Calculated properties

(0 0 1)-oriented TiO2 surface in I41/amd, #141, anatase structure, 19.2 Å slab, relaxed in the 1×1 cell, cut between atomic planes 1.58 Å apart, with O outermost on both sides, for the Ti atom 0.56 Å below the outermost atom
functional: r²SCAN
outward relaxation relative to the bulk-terminated position: -0.06 Å
displacement parallel to the surface from the ideal bulk site: 0.05 Å
Bader charge: 2.28 e
minimum Ti-O distance: 1.737 Å

Co in P63/mmc, #194, [1-210] step (for a miscut toward (10-10)) on the (10-11) surface, vicinal surface: (30-32), unreconstructed, step height: one layer, terrace width: 12.5 Å, terrace termination: short d12, edge termination: lowest PBEsol energy, min. CN: 8 (Co), reported site: Co with CN 10, r_cut = 2.92 Å
functional: PBEsol
outward displacement from the bulk position normal to the vicinal surface: 0.03 Å
average change from bulk in the lengths of bonds to neighboring atoms: 0.0 %
occupied d-band center relative to the Fermi level: -2.10 eV
on-site magnetic moment m: 1.66 μB

(1 0 1)-oriented ZrSi2 surface in Cmcm, #63, C49 structure, axes c < a < b, 13.0 Å slab, relaxed in the 1×1 cell, a cut that shares one atomic plane's atoms between the two sides, with Si outermost on one side and Zr and Si on the other, on the side cut with Zr and Si outermost, for the Zr atom 0.32 Å below the outermost atom
functional: r²SCAN
remark: may depend on the slab's thickness
outward relaxation relative to the bulk-terminated position: -0.14 Å
displacement parallel to the surface from the ideal bulk site: 0.04 Å
Bader charge: 1.39 e
minimum Zr-Si distance: 2.616 Å

(01-12)-oriented TaN surface in P-6m2, #187, WC-type structure, 16.3 Å slab relaxed in a 1×1 surface cell, cleaved between planes 0.42 Å apart, N-terminated on one side and Ta-terminated on the other, on the Ta-terminated face, for the N atom 1.98 Å below the topmost atom
functional: r²SCAN
remark: r2SCAN probably overstates the clean faces' magnetism
outward relaxation relative to the bulk-terminated position: 0.00 Å
displacement parallel to the surface from the ideal bulk site: 0.01 Å
Bader charge: -1.60 e
minimum N-Ta distance: 2.119 Å
on-site magnetic moment m: 0.01 μB